DFT results

hexafluorobutadiene adsorbed on amorphous SiO2 with 4.1 Si-CH3 per nm², coverage 0.69 per nm², reacted: split into C5H3F5 (with CH3 from the surface, unbound) and F (on Si), 1 C-F bond opened and 1 C-C bond formed
functional: HSE06-D3//r2SCAN+rVV10
remark: not checked against measurements; one small patch, and a learned potential made the glass; other products may be lower
adsorption energy with surface reaction, referenced to the gas-phase molecule (exothermic negative): -3.18 eV

SOCl2 on the 2×1 reconstructed Si(100) surface terminated by one Cl per dimer atom, coverage 0.85 per nm², reacted: split into SCl2 (unbound) and O (on Si), 1 S-O bond opened
functional: RPBE-D3//r2SCAN+rVV10
remark: not checked against measurements; other products may be lower
adsorption energy with surface reaction, referenced to the gas-phase molecule (exothermic negative): -2.01 eV